At the TM level, In3Al3Fe4Mn2 (#139) (remark: doubtful: it includes the strain energy of another functional's geometry) shows an excess enthalpy over a mechanical mixture of P4/mmm MnFe2Al3 and P4/mmm MnFe2In3 of 89.37 meV/atom.